1. Ti3Nb3GeSi2, film with its surfaces parallel to the (10-10) planes, ≈12-Å-thick layer with the outermost Si substituted by Pt, indices in the ordered crystal's lattice basis: DFT-r2SCAN work function 4.21 eV
2. CaTlTeI, substitutional Br impurity at the I site (Br(I)) in a sheet, substitution level 1/9: DFT-r2SCAN (remark: doubtful) ionization energy 6.24 eV